Computed values

crystal	symmetry	theory	result
TmP5	P21/m, #11	r2SCAN shifted to the HSE06 gap	refractive index at long wavelengths 3.35; electronic permittivity 11.2; refractive index at 589 nm 3.77; birefringence at long wavelengths 0.153; birefringence at 589 nm 0.432; onset of direct absorption at 1 per μm 1.33 eV
Zr4CuAl	I422, #97	DFT (r2SCAN)	shear modulus 30.6 GPa; Young's modulus 84.0 GPa; Poisson ratio 0.37; density 6.32 g/cm³; hydrostatic bulk modulus 109 GPa; universal anisotropy index 2.2
La2Ag2Al	C2/m	DFT (r2SCAN)	mean Bader basin volume (La) 26.4 Å³; mean Bader basin volume (Ag) 29.6 Å³; mean Bader basin volume (Al) 19.0 Å³
C8H8AgF3N4O3S	P-1, #2	r2SCAN+rVV10	elastic constant (C45) -0.8 GPa; elastic constant (C46) -1.4 GPa; elastic constant (C56) -0.7 GPa
K3Sc3NpS8	R-3m, #166	r2SCAN+rVV10	electron density of states mass 7.4 m_e; effective density of conduction states at 300 K 5.1e+20 per cm³; distance to the next conduction band of its spin 0.05 eV; hole mass 8.3 m_e; hole density of states mass 7.9 m_e; effective density of valence states at 300 K 5.6e+20 per cm³
SrCoN	Pnma, #62	DFT (r2SCAN)	net moment 0.59 μB per atom
SrAg5Sn2	Immm, #71	DFT (r2SCAN)	nearest neighbours (Ag–Sn) 2.73 Å; nearest neighbours (Sr–Sn) 3.43 Å
LiPaAsN	P4/nmm, #129	r2SCAN shifted to the HSE06 gap+SOC	refractive index at 589 nm (across c) 3.97; refractive index at 589 nm (along c) 4.36
SrAg(SeO3)2	C2/c, #15	DFT (r2SCAN)	elastic constant (C46) 8.9 GPa
HfOs2	P63/mmc	DFT (r2SCAN)	shear modulus 97.5 GPa; Young's modulus 263 GPa; Poisson ratio 0.35; density 18.7 g/cm³; hydrostatic bulk modulus 290 GPa; universal anisotropy index 0.16
Ti4Co3Ir	R-3m, #166	DFT (r2SCAN)	states at the Fermi level 0.68 per eV per atom
HfZrIr	Pnma, #62	DFT (r2SCAN)	resistivity times mean free path along worst axis 23.5 ×10⁻¹⁶ Ω m²